First-principles data

Mg3Sc4Ru in P4/mmm, (110) surface, 11.4 Å film / r2SCAN (remark: doubtful) / density of states within about 0.2 eV of the Fermi level: 0.998 states/eV per atom
half-Heusler ZrPdGe, copper atom occupying a palladium lattice site (CuPd), 1 out of 16 / r2SCAN / calculated widest gap near the Fermi level: 0.624 eV / calculated gap between filled and empty levels: 0.000 eV
MnFe5Ge3 in P-31m, cobalt atom occupying a manganese lattice site (CoMn) (8-fold site), 1 out of 4 / PBEsol (remark: doubtful) / lattice constant a: 6.900 Å / lattice constant c: 4.914 Å / mean distance from the doped site to its 8 nearest neighbours: 2.478 Å / change in volume per atom: -0.076 %
RbAuCdS2 in Pcca / PBEsol / calculated smallest direct gap: 2.297 eV
Pd2AuAg2In2 in C2/m, neutral B interstitial, 28-atom cell / PBEsol / density of states within about 0.4 eV of the Fermi level: 0.297 states/eV per atom
galena (PbS) in Fm-3m, Mg substituting for Pb, 1 in 16 / BLYP (remark: doubtful: it includes the strain energy of another functional's geometry) / substitution energy: -1.3 eV
Sc3Sb2S in P-3m1 / optB88-vdW (remark: doubtful: it includes the strain energy of another functional's geometry) / formation energy: -1.3 eV per atom
Cr4Ga in I4/m, (110) surface, 9.0 Å film / HSE06 / density of states within about 0.2 eV of the Fermi level: 0.287 states/eV per atom
Fe4PdNi7 in P-1 / HSE06 (remark: doubtful: it includes the strain energy of another functional's geometry) / formation energy: -0.1 eV per atom
IrCoGe2 in Fm-3m / r2SCAN / lattice constant a: 6.028 Å / density: 12.02 g/cm³ / mean distance to the nearest neighbour: 2.610 Å / shortest distance between two atoms: 2.610 Å
PbGe2Br6 in C2/m / HISS / calculated smallest direct gap: 3.369 eV
tetragonal scheelite BiVO4 in I41/a, sulfur atom occupying an oxygen lattice site (S_O), 3.12% S doping / GW (G0W0@PBE) / calculated widest gap near the Fermi level: 3.204 eV / calculated gap between filled and empty levels: 3.204 eV
Cu2HfSe3 in P21/m / HISS+SOC / calculated smallest direct gap: 1.415 eV
NiAg2Cu4 in Cm / BLYP (remark: doubtful: it includes the strain energy of another functional's geometry) / formation energy: 0.2 eV per atom
Hf4ZrRh in P4/mmm, (110) surface plane, 9.1-Å-thick slab / PBEsol / surface energy: 1.8 J/m²
Zr4CoIrPt2Cu4Al4 in I-42m / r²SCAN+rVV10 / volume: 15 Å³ per atom
tetragonal PdO in P42/mmc, neutral H interstitial, 32-atom cell, O-rich / MACE-MPA-0 (machine-learned potential) / formation energy: 0.1 eV
LaMn2SiN in Cmcm, (100) surface plane, 3.8-Å-thick slab / PBEsol (remark: not the ground state) / density of states within about 0.2 eV of the Fermi level: 0.587 states/eV per atom / largest spin moment on one atom: 1.783 μB
TiWO5 in Pmm2 / PBEsol / formation energy: -2.5 eV per atom
hexagonal PtSn / optB88-vdW / density of states within about 0.4 eV of the Fermi level: 0.378 states/eV per atom
InGaAlP3 in Cc / PBEsol (remark: without LO-TO splitting) / highest zone-center phonon: 433 cm⁻¹
CaCu2O2 in I41/amd / r2SCAN / volume: 13 Å³ per atom
KTcO3 in P21/m, (001) surface, 13.0 Å film / BEEF-vdW / ionization energy: 3.9 eV
La2PtAs2 in P63/mmc, (10-10) surface plane, 15.0-Å-thick slab / HSE06 / work function: 3.2 eV
In4Se3S in Pm, sheet, 1 layer / r²SCAN+D3(BJ) / hole mass (harmonic mean over directions): 4.147 m_e
RhPdCuIn in F-43m, Ru substituting for Rh, 1 in 8 / r2SCAN (remark: doubtful) / substitution energy: 1.4 eV
Ba2ZnAl in R3m / HSE06 / density of states within about 0.4 eV of the Fermi level: 0.866 states/eV per atom
ZrTiN2 in I41/amd / LDA / density of states within about 0.2 eV of the Fermi level: 0.412 states/eV per atom
CoPt4 in I4/m, (110) surface plane, 12.9-Å-thick slab / r2SCAN / calculated band gap: 0.0 eV
PbClBr in Pnma / vdW-DF3-opt2 (remark: doubtful: it includes the strain energy of another functional's geometry) / formation energy: -1.3 eV per atom
Li2ScRhO4 in P2/m, cobalt atom occupying a lithium lattice site (CoLi) (site 2 of 2), 1 out of 8 / PBEsol+DMFT / largest lasting moment of a d shell in the paramagnet: 1.901 μB / largest instantaneous moment of a d shell: 1.943 μB
Y2Sc5InN8 in R3m, neutral yttrium vacancy (VY) (site 2 of 2), 48 atoms/cell / r2SCAN (remark: doubtful: the moment doesn't fit the electron count, so bands are partly filled on this k-mesh) / net spin moment of the cell: 1.626 μB / largest spin moment on one atom: 0.316 μB